Calculated properties

KOsSi (P4/nmm) was studied in r2SCAN, from the Fermi surface, where its average plasma frequency (r2SCAN) equals 3.10 eV.